Simulation summary

Within DFT-r2SCAN, the (100) surface of Cs2VF4 (I4/mmm) (4.2 Å film) (remark: not the ground state) is found to have an electron affinity of 0.6 eV.
The (001) surface plane of monoclinic RbNaMgO2 (C2/c) (9.3 Å film) was studied in DFT-HSE06, where its electron affinity equals 1.3 eV.
The (11-20) surface plane of rhombohedral ordered K0.8Na0.2At (R-3m) (7.5 Å film) was studied in DFT-PBEsol, where its electron affinity equals 2.4 eV.
A neutral chlorine-site vacancy in a sheet of CaMnCl6 (32-atom cell) was studied in WC, where its electron affinity equals 6.0 eV.